DFT results

| Formula | Space group | Case | Method | Remark | Work function φ [eV] |
|---|---|---|---|---|---|
| titanium tin tantalum sulfide TiSn2TaS8 | #10 | 2D slab, 1L | r²SCAN+D3(BJ)-ATM | doubtful | 5.77 |